Calculated properties

Formula  System  Theory  Result
second intermediate in the aqueous cleavage of the B-O bond of B(OH)F-OSi(OH)3 (a cluster model of borosilicate glass) by HF with HCl  3 further explicit waters, etchant at 1 mol/L, its parts already together, associative path; at this point: adduct  B3LYP-D4/C-PCM  internuclear distance of the scissile B–O bond to the leaving group 1.530 Å
second transition state in the aqueous cleavage of the B-O bond of B(OH)2-OSi(OH)3 (a cluster model of borosilicate glass) by OH⁻  2 further explicit waters, etchant at 1 mol/L, associative path; at this point: 2 H transfers  B3LYP-D4/C-PCM  internuclear distance of the scissile B–O bond to the leaving group 1.462 Å; imag. freq. (abs. value) 981 1/cm
second transition state in the aqueous cleavage of the B-O bond of BF2-OSi(OH)3 (a cluster model of borosilicate glass) by F⁻ with NH4⁺  3 further explicit waters, etchant at 1 mol/L, its parts already together, associative path; at this point: B-F forms, B-O breaks and H transfer  B3LYP-D4/C-PCM  internuclear distance of the scissile B–O bond to the leaving group 2.569 Å; imag. freq. (abs. value) 43 1/cm